crystal	case	functional	remark	result
P-site-doped AlP (F-43m) with 3.8×10²⁰ Se atoms per cm³ (1.56% of that sublattice)	periodic dopant array, charge state q = 0, cell fixed to the undoped r2SCAN lattice, local symmetry -43m	DFT (r2SCAN)	not checked against measurements	mean nearest-neighbor distance of Se 2.524 Å; displacement of Se from the lattice site 0.00 Å; mean nearest-neighbor distance of the replaced atom in the undoped host 2.372 Å
InN (P63mc) with Se on 6.25% of the N sites (2.0×10²¹ cm⁻³)	periodic array of neutral dopants, at the undoped r2SCAN lattice, site symmetry 3m	DFT (r2SCAN)	not checked against measurements	mean nearest-neighbor distance of Se 2.516 Å; shortest nearest-neighbor distance of Se 2.499 Å; longest nearest-neighbor distance of Se 2.567 Å; displacement of Se from the lattice site 0.17 Å; mean nearest-neighbor distance of the replaced atom in the undoped host 2.163 Å